DFT results

r2SCAN run on O_i in amorphous InGaZnO₄ with a low mass density of 5.53 g/cm³, where the defect of charge 0 is a peroxide species, first O coordinated to Ga at 1.87 Å and Zn at 1.95 Å, second to Zn at 1.96 and 2.19 Å (remark: a learned potential made the glass; not checked against measurements, and a related check on crystals missed; a single hole may be bound too weakly; one site in one model; includes a lasting rearrangement of the glass) finished: U_eff = 0.49 eV
transition-state theory on r²SCAN+rVV10 run on amorphous SiO₂ film surface with an areal OH density of 4.1/nm², tris(acetylacetonato)ruthenium adsorbed on a full inhibitor layer of bis(dimethylamino)dimethylsilane (bound by SiMe2(NMe2)2 + H* → SiC4H12N* + C2H7N; 2.1 per nm²), less one molecule per cell,, lateral cell area: 1.45 nm² (remark: not checked against measurements; one patch of a glass that a learned potential made; the reference layer relaxed to a lower form; the slab has a lower form; with estimated vibrations) finished: E_a(molecular desorption, 250 °C) in the Arrhenius rate law = 1.10 eV, log10(A_des / s⁻¹) for molecular desorption at 250 °C = 19.3, common logarithm of k_des in s⁻¹ for the molecularly adsorbed species leaving intact at 150 °C = 6.1, common logarithm of k_des in s⁻¹ for the molecularly adsorbed species leaving intact at 250 °C = 8.7, common logarithm of k_des in s⁻¹ for the molecularly adsorbed species leaving intact at 350 °C = 10.4